NbMo₂Al₈, (100)-oriented film, about 14 Å thick (on the ordered crystal's own axes); rev-vdW-DF2; work function φ: 4.19 eV
WRh₅ [P6̄2m, #189], (101̄0) surface, 8.1 Å film; r²SCAN+D3(BJ)-ATM+SOC; work function φ: 4.46 eV
Zr3Fe2Rh [P4/mmm], (101) surface, 12.0 Å film; r2SCAN; work function φ: 3.58 eV
IrIn₂, (110)-oriented film, about 9 Å thick, with Mg for the outermost In; r2SCAN; work function φ: 3.87 eV
TaW₂Mo [Imm2, #44], (010) surface, 4.5 Å film; HSE06; work function φ: 4.62 eV
TmAu₂ [I4/mmm, #139], (001) surface, 9.0 Å film; PBEsol+SOC; work function φ: 4.65 eV
WMoC [P3̄m1, #164], (101̄0) surface, 7.9 Å film; PBEsol; work function φ: 3.87 eV
Hf₂NiAsP [P6₃/mmc, #194], (101̄0) surface, 9.8 Å film; r²SCAN+rVV10; work function φ: 3.97 eV
MgHfBi [P4/nmm, #129], (100) surface, 10.8 Å film; PBEsol; work function φ: 3.96 eV
Nb₅GaSn₂ [C2/c, #15], (010) surface, 10.6 Å film; rev-vdW-DF2; work function φ: 4.51 eV
Zr2RhNi6 [C2/m], (001) surface, 18.0 Å film; BEEF-vdW; work function φ: 4.96 eV
Mg2HfZn3, (101) film, about 12 Å thick ({310} on the underlying cubic axes), with In for the outermost Mg; HSE06; work function φ: 4.32 eV